Computed values

## Mg2Bi [No. 191]
PBE results
density: 5.409 g/cm³
mean distance to the nearest neighbour: 3.110 Å
lattice constant a: 5.110 Å
lattice constant c: 3.497 Å
mean distance from the Mg site to its 11 nearest neighbours: 3.311 Å

## tungsten trioxide [No. 221], +3% equibiaxial strain in (001)
PBEsol results
density: 6.597 g/cm³
mean distance to the nearest neighbour: 1.929 Å
shortest distance from O to its first shell of neighbours: 1.897 Å
longest distance from O to its first shell of neighbours: 1.961 Å
strain normal to the (001) plane: -0.393 %
experiment: unstrained WO3 (P21/c): density = 7.16 g/cm³ (crystalline, approximate)

## NbWV2Ge8 [No. 47]
PBEsol results
density: 8.918 g/cm³
mean distance to the nearest neighbour: 2.658 Å
lattice constant a: 3.290 Å
lattice constant b: 6.586 Å
lattice constant c: 8.247 Å
mean distance from the V site to its 10 nearest neighbours: 2.680 Å

## AlB5P6 [No. 8]
PBE results
density: 2.815 g/cm³
mean distance to the nearest neighbour: 1.999 Å
lattice constant a: 17.41 Å
lattice constant b: 3.287 Å
lattice constant c: 5.500 Å
β of the conventional cell: 90.13 °

## CSi3 [No. 156]
r2SCAN results
density: 2.717 g/cm³
mean distance to the nearest neighbour: 2.026 Å
lattice constant a: 3.404 Å
lattice constant c: 5.864 Å
mean distance from the C site to its 4 nearest neighbours: 2.010 Å

## Cd4S2TeSe [No. 99]
rVV10 results
density: 5.893 g/cm³
mean distance to the nearest neighbour: 2.676 Å
lattice constant a: 3.916 Å
lattice constant c: 13.24 Å
mean distance from the Cd site to its first shell of neighbours: 2.746 Å

## 3C-silicon carbide [No. 216], [001] axis strained uniaxially by -1%
r2SCAN results
density: 3.240 g/cm³
mean distance to the nearest neighbour: 1.883 Å
shortest distance from Si to its first shell of neighbours: 1.883 Å
longest distance from Si to its first shell of neighbours: 1.883 Å
mean transverse strain: 0.250 %
experiment: unstrained SiC (β, face-centered cubic, F-43m): density = 3.22 g/cm³ (X-ray density)

## PbCu2 [I4/mmm]
r2SCAN results
density: 10.66 g/cm³
mean distance to the nearest neighbour: 2.630 Å
lattice constant a: 3.275 Å
lattice constant c: 9.710 Å
mean distance from the Pb site to its 14 nearest neighbours: 3.083 Å